Formula & Case & Method & Remark & Quadrupole coupling C_Q of ¹¹⁵In [MHz] \\
\hline
InGaZnO4 (amorphous, low density, 5.53 g/cm³) & In atom (bonded to 5 O at 2.10 to 2.28 Å), quenched, defect-free, sample ID 5 & HSE06 on r²SCAN geometries & such values missed their lab check, which had only other elements; a learned potential made the glass & -198 \\